Simulation summary

According to the Bethe-Salpeter equation (on r2SCAN's bands), tetragonal ordered Sr₀.₅Ca₀.₅O (I4₁/amd) (gap: HSE06) has a binding energy of the lowest singlet exciton by the Bethe-Salpeter equation of 0.515 eV, a height of the first bright exciton above the lowest singlet of 0.000 meV, a total oscillator strength of the first bright exciton of 1.06 per nm³, a best-polarised oscillator strength of the first bright exciton of 1.6 per nm³ and a height of the lowest singlet exciton above the lowest triplet of 35.8 meV. At the the Bethe-Salpeter equation (on r2SCAN's bands) level, tetragonal Ba₃Hf₂O₇ (I4/mmm) shows a binding energy of the lowest singlet exciton by the Bethe-Salpeter equation of 0.416 eV and a height of the lowest singlet exciton above the lowest triplet of 19.4 meV. At the the Bethe-Salpeter equation (on r2SCAN's bands) level, monoclinic Sr₂(HSO₄)₂(SO₄) (C2/c) shows a binding energy of the lowest singlet exciton by the Bethe-Salpeter equation of 1.250 eV, a height of the first bright exciton above the lowest singlet of 605 meV, a separation of the lowest singlet from the first that isn't dark of 227 meV, a total oscillator strength of the first bright exciton of 0.34 per nm³, a best-polarised oscillator strength of the first bright exciton of 1.0 per nm³ and a height of the lowest singlet exciton above the lowest triplet of 299.8 meV. According to the Bethe-Salpeter equation (on r2SCAN's bands), trigonal Ba₃Hf₂ZrO₉ (P-3m1) has a binding energy of the lowest singlet exciton by the Bethe-Salpeter equation of 0.408 eV, a separation of the lowest singlet from the first that isn't dark of 1 meV and a height of the lowest singlet exciton above the lowest triplet of 90.1 meV.